First-principles data

| compound | symmetry | system | theory | calculated band gap [eV] | measured |
|---|---|---|---|---|---|
| thallium(I) nitrite | P3₁21, #152 | - | RS-DDH | 3.8 | - |
| NiAgCu5 | R3m | +2% biaxial strain in the (0001) plane, other dimensions held | HSE06 | 0.0 | - |
| C₈H₆N₂O₂Se₄ | P-1, #2 | - | rVV10 | 0.5 | - |
| GePb₈C₃ | P3m1, #156 | biaxially strained by -0.5% in the (0001) plane | r2SCAN+rVV10 | 0.0 | - |
| Sr₄Li₃AgTe₄F₄ | I-42m, #121 | - | HSE06 | 3.3 | - |
| In₂AlP₂As | I4/mmm, #139 | - | PBEsol+D3(BJ) | 0.0 | - |
| La₄IrO₇ | C2/m, #12 | pressurized to 2 GPa | r2SCAN | 0.0 | - |
| Li₂KICl₂ | I-42m, #121 | - | HSE06 | 5.6 | - |
| Nb₂Rh₂InSb | I-42d, #122 | - | r2SCAN | 0.5 | - |
| tetragonal CHN | I4mm, #107 | pressurized to 0.5 GPa | HSE06+D3 | 8.2 | - |
| Ag3Cu2F7 | I4/mmm | at 16 GPa | HSE06 | 0.0 | - |
| rocksalt gallium(III) nitride | - | biaxially strained by -1.5% in the (110) plane | LDA | 0.6 | unstrained GaN (phase not stated): band gap 3.4 eV (direct, approximate) |
| PbCdSeTe | P2/m, #10 | - | optPBE-vdW | 0.0 | - |
| Cu₂SiTe₃ | Cc, #9 | - | r2SCAN | 0.4 | - |
| MnFe₂PtPd₂ | P4mm, #99 | - | HSE03 | 0.0 | - |
| MgHg3Se2Te2 | Cmm2 | - | r2SCAN0 | 1.5 | - |